Simulation summary

| compound | symmetry | case | functional | result |
|---|---|---|---|---|
| orthorhombic Ba3Cu2O5 | Immm | gap: HSE06, wavelength: 277, period: 76, width: 23, height: 114 | r2SCAN with the gap of HSE06, with independent particles | film refractive index at 277 nm 1.81; 277 nm k value of the film 0.46 |
| HfGeO4 | I41/a | - | r2SCAN | formation energy from the elements -2.84 eV per atom |
| tetragonal CoZn2 | I4_1/amd | - | Meep, on r2SCAN | polarization extinction ratio (PER) of the wire grid at 248 nm 27.7 dB; pass-axis transmittance of the wire grid at 248 nm 52 % |
| cubic BaLaRh4 | F-43m | - | r2SCAN | atomic volume 19.3 Å³ per atom |